Computed values

(001)-oriented 6H-perovskite Ba₃BiRu₂O₉ surface, half a layer of Bi termination above O, from the bulk band edges; HSE06; electron affinity χ: 2.37 eV
(1̄11)-oriented Cu₄NiSi₂S₇ surface (P1, triclinic), S termination above Ni, from the bulk band edges; HSE06; electron affinity χ: 4.64 eV
(110)-oriented HP-clinoenstatite MgSiO₃ surface, O termination above Mg, from the bulk band edges; HSE06; electron affinity χ: 1.94 eV
(110)-oriented ordered AgGa₀.₅Al₀.₅Te₂ surface (I4̄, tetragonal), Te termination above AgAl, from the bulk band edges; r²SCAN+rVV10; electron affinity χ: 4.08 eV
(101)-oriented weberite-type Ag₂ZnFeF₇ surface, 2 F termination above F, from the bulk band edges; HSE06; electron affinity χ: 4.55 eV
(101̄0)-oriented CsV₃O₆(SeO₃)₂ surface (P6₃, hexagonal), O termination above half a layer of O, half a layer of O and CsVSe, from the bulk band edges; r2SCAN; electron affinity χ: 5.10 eV
KYW2O8 (C2/c), (22-1) surface, ending in O over KWO, from the bulk band edges; r2SCAN; electron affinity χ: 3.08 eV
C18H6Ca3O12 (R-3), (01-15) surface, ending in O (out of CO3) over CO2 (out of CO3), H and HC3O, from the bulk band edges; r²SCAN+rVV10; electron affinity χ: 3.67 eV
(100)-oriented Heusler Ru₂CrGe surface, 2 Ru termination above CrGe, from the bulk band edges; HSE06; electron affinity χ: 2.97 eV
(213̄0)-oriented 2H-BaMnO₃ surface (P6₃/mmc, hexagonal), O termination above O, Ba and O, from the bulk band edges; HSE06; electron affinity χ: 2.76 eV
(001)-oriented Ag₂SiTe₃ surface (P2₁/c, monoclinic), Ag termination above Te, from the bulk band edges; HSE06; electron affinity χ: 3.96 eV
(011)-oriented Cs₃HgBr₅ surface (Pnma, orthorhombic), Br termination above Br and Cs, from the bulk band edges; r²SCAN+rVV10; electron affinity χ: 3.66 eV
ZnNiP4O12 (C2/c), (100) surface, ending in O (out of PO) over half a plane of Ni, O, P (out of PO) and O, from the bulk band edges; HSE06; electron affinity χ: 3.60 eV
(101)-oriented BiAsS₃ surface (Pnma, orthorhombic), S termination above AsS and S, from the bulk band edges; r²SCAN+rVV10; electron affinity χ: 5.07 eV
(010)-oriented Y₂Co(SO₄)₂(TeO₃)₂ surface (P1̄, triclinic), O termination above O and OTe, from the bulk band edges; HSE06; electron affinity χ: 2.72 eV
(001)-oriented SrNb₂O₆ surface (P2₁/c, monoclinic), 2 O termination above Sr, from the bulk band edges; r2SCAN; electron affinity χ: 3.33 eV